Computed values

* amorphous InGaZnO4 (cooled at 270 K/ps), In atom (bonded to 5 O at 2.10 to 2.23 Å), defect-free, quenched sample 4: r2SCAN with semicore states (remark: such values missed their lab check, which had only other elements; a learned potential made the glass) C_Q(¹¹⁵In) -62 MHz